{"formula": "Ru₄NiPt₃Al₈", "sg": "I4/mmm", "xc": "r²SCAN", "energy of formation [eV per atom]": -0.97}
{"formula": "Mg₂Sn₅S₅Se₂", "sg": "R3m", "case": "-2.4% biaxial strain in the (10-10) plane", "xc": "LDA", "density of states within about 0.4 eV of the Fermi level [states/eV per atom]": 0.068}
{"formula": "CoNiAgCu", "sg": "Pmm2", "case": "+1% uniaxial strain along [001]", "xc": "LDA", "calculated band gap [eV]": 0.00}
{"formula": "MnNiSn", "sg": "Cmcm", "xc": "PBEsol", "Poisson's ratio (Hill average)": 0.332, "longitudinal speed of sound in a polycrystal [km/s]": 4.716, "transverse speed of sound in a polycrystal [km/s]": 2.366, "elastic Debye temperature [K]": 325.1}
{"formula": "HfV₃Mg₂C₂", "sg": "P3m1", "xc": "PET-OMat-S (machine-learned potential)", "remark": "without LO-TO splitting", "top optical phonon [cm⁻¹]": 662}
{"formula": "Ir₃Si", "sg": "Fm3̄m", "xc": "r²SCAN", "density [g/cm³]": 17.69, "mean distance to the nearest neighbour [Å]": 2.641, "lattice constant a [Å]": 6.100, "mean distance from the Ir site to its 8 nearest neighbours [Å]": 2.641, "experiment": "Ir3Si (SeTl type, I4/mcm): density 18.52 g/cm³"}
{"formula": "Mg2C3", "sg": "Pnnm", "case": "+2% biaxial strain in the (001) plane", "xc": "rSCAN", "volume [Å³ per atom]": 12.7}
{"formula": "SrZnBiF", "sg": "P4/nmm", "case": "+0.5% biaxial strain in the (001) plane", "xc": "r²SCAN", "lattice constant a [Å]": 4.390, "lattice constant c [Å]": 9.492, "density [g/cm³]": 6.915, "mean distance to the nearest neighbour [Å]": 2.670, "shortest distance from Sr to its first shell of neighbours [Å]": 2.534, "longest distance from Sr to its first shell of neighbours [Å]": 2.534}
{"formula": "fct PtFe", "case": "+1.6% biaxial strain in the (001) plane", "xc": "MEAM (force field)", "remark": "not the ground state", "energy relative to the unstrained cell [meV/atom]": 3.844, "mean in-plane stress, positive in tension [GPa]": 2.809}
{"formula": "Fe₄CoGa₅", "sg": "P4/mmm", "xc": "SevenNet-l3i5 (machine-learned potential)", "volume [Å³ per atom]": 12.3}
{"formula": "Ta₃V₂CN₄", "sg": "P3m1", "xc": "r2SCAN+SOC", "density of states within about 0.2 eV of the Fermi level [states/eV per atom]": 0.338}
{"formula": "Rh₂PbAs", "sg": "Pmc2₁", "xc": "WC", "remark": "doubtful: it includes the strain energy of another functional's geometry", "energy of formation [eV per atom]": -0.17}